Computed values

Formula & Symmetry & Theory & Volume [Å³/atom] \\
\hline
MoCrB₈ (molybdenum chromium boride) & P1̄ & MACE-MPA-0 (machine-learned potential) & 8 \\
Na₃PN₂O₆ & Imm2 & SevenNet-l3i5 (machine-learned potential) & 14 \\
LaPd₂AsP & I4mm & DFT (r2SCAN) & 19 \\
ordered Hf₂.₅Ti₀.₅CrN₄ & I4/mmm & DFT-PBEsol & 11 \\
Pt3PdBi7Sb & R3 & DFT-PBE & 26 \\
MgZnO2 & Cmmm & rigid-ion Morse (force field) & 12 \\
BaCaLiMgZn₂ & Pm & DFT-PBE & 26 \\
ordered W₀.₅Mo₀.₅ & Ama2 & DFT-PBEsol & 16 \\